Calculated properties

With binary-encounter-Bethe (BEB) theory on G0W0 levels//ωB97X-D3(BJ), we obtain for gaseous OsF6 (name: osmium hexafluoride) (remark: not checked against measurements) a total ionisation cross section σ_ion for 15 eV electrons of 0.0979 Å², a total ionisation cross section σ_ion for 20 eV electrons of 1.37 Å², a total ionisation cross section σ_ion for 30 eV electrons of 4.88 Å², a total ionisation cross section σ_ion for 50 eV electrons of 8.74 Å², a total ionisation cross section σ_ion for 70 eV electrons of 10.4 Å² and a total ionisation cross section σ_ion for 100 eV electrons of 11.3 Å².